Simulation summary

At the r2SCAN level, Si replacing Pt (SiPt) in CuAu-I-type PtMn (1/16 substitution) (remark: doubtful: the run may have ended in a false, metastable or unconverged electronic or spin state) shows a density of electronic states g(E) within roughly 0.4 eV on either side of the Fermi level of 0.355 states/eV per atom and a max. atomic spin moment m$_s$ of 4.005 Bohr magnetons.
At the SCAN+rVV10 level, Pb replacing Ta (PbTa) in L12 TaCo$_3$ (1/8 substitution) shows a density of electronic states g(E) within roughly 0.4 eV on either side of the Fermi level of 0.821 states/eV per atom.